First-principles data

| Compound | Space group | Theory | Energy of mixing from InCuHfSe3 and InCuHfS3 in the P21/m structure [meV/atom] |
|---|---|---|---|
| monoclinic Hf₂Cu₂In₂SeS₅ | Pm | PBEsol | 7.477 |